Simulation summary

Formula  Space group  Case  Method  Remark  Result
CdAg₂GeSe₂Te₂  Fmm2, No. 42  -  HSE  doubtful: it includes the strain energy of another functional's geometry  formation energy from the elements -0.32 eV per atom
CoMn  Pm-3m, No. 221  +1.2% equibiaxial strain in (110)  optB88-vdW  -  total magnetic moment per atom 2.02 Bohr magnetons per atom
ordered Cd₀.₂₅Hg₀.₇₅Se  Pm-3m, No. 221  -  SevenNet-0 (machine-learned potential)  -  atomic volume 24.6 A^3/atom
RhLiRbCsBr₆  P3m1, No. 156  -  r²SCAN  -  formation energy from the elements -1.54 eV per atom
Li₂MgSiTe₄  I-42m, No. 121  -  r²SCAN  -  lowest optical phonon frequency at Γ (imaginary shown as negative) 51.06 cm⁻¹
platinum monogermanide (PtGe)  C2/m, No. 12  at a pressure of 2 GPa  r²SCAN  without LO-TO splitting  maximum zone-center phonon frequency (no LO-TO splitting) 263 cm⁻¹
Ti2PtAu  P4/mmm  on the lattice of Ti2PtPd  MS-PBEl  -  near-Fermi-level density of states (DOS, window half-width ≈ 0.2 eV) 0.811 states/eV per atom; average Fermi velocity 4.281 10⁵ m/s; electron spin polarization in an energy window around E_F 12.65 %; largest single-site spin moment (m_max) 0.623 Bohr magnetons
In4AsBi3  R3m  -  HSE  -  atomic volume 35.8 A^3/atom
GaCuCl₄  I-4, No. 82  -  GGA-PBEsol  -  C33 20.67 GPa; C44 9.87 GPa; longitudinal sound velocity v_l (polycrystalline) 2.251 km s⁻¹; transverse wave speed c_T in a polycrystalline solid 1.417 km s⁻¹; Debye temperature from elastic constants 158.4 K
SnTiO₄  Cmmm, No. 65  -  GGA-PBEsol  -  lowest optical phonon frequency at Γ (imaginary shown as negative) -105.4 cm⁻¹
AuKRbAs  P2₁/m, No. 11  -  GGA-PBEsol  doubtful  mean electronic dielectric constant ε_∞ 7.343; static refractive index n(0) averaged over directions 2.710
Zn₃Au₂Rh  P4/mmm, No. 123  same cell size and shape as RhNi₂Zn₃  GGA-PBEsol  -  ρλ product along [001] 10.08 10⁻¹⁶ Ω m²
Hf₃SrBaSe₈  Cm, No. 8  -  GGA-PBEsol  doubtful  mean electronic dielectric constant ε_∞ 8.000; static refractive index n(0) averaged over directions 2.829
CrCoF₆  R-3, No. 148  same cell size and shape as CoWF₆  r²SCAN  -  near-Fermi-level density of states (DOS, window half-width ≈ 0.2 eV) 1.048 states/eV per atom; electron spin polarization in an energy window around E_F -19.11 %; largest single-site spin moment (m_max) 3.033 Bohr magnetons
TlNaS  P4/nmm, No. 129  -  vdW-DF2  -  m_e* 0.29 m_0
Zr₄Sn₃HfN₂  Fmmm, No. 69  -  MS-B86bl  -  near-Fermi-level density of states (DOS, window half-width ≈ 0.2 eV) 0.687 states/eV per atom